Simulation summary

According to DD-PBE0 on HSE06 geometries, the V(Ge)–H(i) pair in argutite (germanium(IV) oxide) (charge -2, spin 1/2, about Cs symmetry, nucleus: Ge with 6 O at 1.86 to 1.92 Å, 1.92 Å from the atom with the most spin) has an e²qQ/h of ⁷³Ge of 14.4 MHz and a Voronoi atomic spin population ρ of -0.008 electrons.
At the r2SCAN on HSE06 geometries level, the Ge(Ga)–V(Ga) pair in gallium mononitride (charge +1, spin 3/2, about C1 symmetry, nucleus: Ge with 4 N at 1.81 to 1.90 Å, part of the defect, 5.13 Å from the atom with the most spin) (remark: the ground state is unsure) shows an e²qQ/h of ⁷³Ge of 29.0 MHz and a Voronoi atomic spin population ρ of -0.002 electrons.